Computed values

Task: estimate the r2SCAN+rVV10 result for a loss peak (mostly the O-H stretch of hydrogen-bonded OH bonded to Si) in the infrared difference spectrum (after less before, reacting groups only, field normal to the surface, 20 cm-1 line width) of the step O-Hf(OMe)3* + H2S → O-Hf(OMe)2(SH)* + MeOH (earlier: Hf(OMe)4 monomer binds at O-H and loses OMe as MeOH) on α-cristobalite SiO$_2$(101) with a single-silanol density of 4.9 nm⁻² (1.6 nm² cell) (remark: not checked against measurements; the product may have lower forms).
Answer: IR intensity loss per cell (equivalent single line of the same peak height) 260 km/mol

Task: estimate the r2SCAN+rVV10 result for a T-phase (P42/nmc) HfO$_2$ (112) film with 8 layers of metal ions and vacuum on both sides (indexed on a 3.6 × 3.6 × 5.2 Å cell, with 1 H2O taken up on each face per 36 Å² cell) (remark: not checked against measurements; it may have no barrier to the lower form; only metastable).
Answer: effective coordination number (ECoN) of cation layer 1, counted from the surface (average of the two surfaces) 5.6, effective coordination number (ECoN) of cation layer 2, counted from the surface (average of the two surfaces) 6.1, effective coordination number (ECoN) of cation layer 3, counted from the surface (average of the two surfaces) 6.7 and effective coordination number (ECoN) of cation layer 4, counted from the surface (average of the two surfaces) 6.5